Computed values

According to transition-state theory on rev-vdW-DF2//r²SCAN+rVV10 (no better than guessing on published processes), the initial uptake of bis(tert-butylimido)bis(dimethylamido)molybdenum after the inhibitor acetic acid (100 Pa; a layer with a one-molecule gap in each cell wherever it stays) on bare Mo(110) vs. a-SiO2 (4.1 OH/nm²) (precursor partial pressure 10 Pa) (remark: this method missed its lab check on sticking probabilities; first steps on ideal surfaces, not a film's selectivity; one patch of a glass that a learned potential made; the slab has a lower form; this approach missed its lab check on selectivity; uptake on SiO2 is rough) has a log10 uptake rate on Mo(110) minus log10 uptake rate on SiO2 at 150 °C of -19.6.